formula & symmetry & case & method & result \\
\hline
InGa$_{2}$AlO$_{6}$ & R3, #146 & +1% axial strain in the [1-100] direction & PBEsol & volume per atom 10.2 Å3/atom \\
MgCdIn$_{4}$Se$_{8}$ & F-43m, #216 & - & rSCAN & calculated smallest valence-to-conduction band gap at the same k-point 1.070 eV \\